Computed values

compound & symmetry & theory & remark & highest optical phonon frequency at Γ [1/cm] \\
\hline
SrCaLaBiO6 & P21 & r2SCANh & without LO-TO splitting & 634 \\
sulvanite-type Cu$_{3}$TaTe$_{4}$ & - & r2SCAN+rVV10 & without LO-TO splitting & 226 \\
Mn2SiO4 & Pnma & r2SCAN+U & without LO-TO splitting & 945 \\
Na4TiO4 & P-1 & HSE06 & without LO-TO splitting & 779 \\